First-principles data

- AlN (aluminum nitride), nearest-neighbor Y_Al–Si_Al pair, charge 0, spin 1/2, about C1 symmetry, nucleus: N with 1 Si at 1.81 Å and 3 Al at 1.90 to 1.96 Å, 1.81 Å from the atom with the most spin: hybrid DFT (HSE06) net p spin on the atom (in its PAW sphere) 0.034 electrons
- W2C (ditungsten carbide) (P-31m, no. 162), point defect Sn_C, lowest-energy inequivalent site: RPBE on r²SCAN geometries (remark: not checked against measurements) solution energy (against bulk Sn and diamond) 7.38 eV